| Compound | Space group | Method | Remark | Mixing enthalpy with respect to Cm SnGe5Se3Te3 and Cm SnGe5Se3S3 [meV per atom] |
|---|---|---|---|---|
| SnGe5Se3Te2S | Cm, No. 8 | LDA | doubtful: it includes the strain energy of another functional's geometry | 9.764 |